Pt/Ru(0001) under −1% strain at 400 °C and 10000 Pa was studied in VASP (RPBE), where its lowest swap energy with the first subsurface layer equals 0.53 eV, its ΔE‡(O + H) equals 0.96 eV, its OH + H reaction barrier equals 0.57 eV and its log10 t_clean (t_clean in seconds) equals -3.87.